Simulation summary

MoTi4V2N7 (R3m) was studied in SevenNet-l3i5 (machine-learned potential) (remark: without LO-TO splitting), where its top zone-centre optical mode equals 648 cm^-1.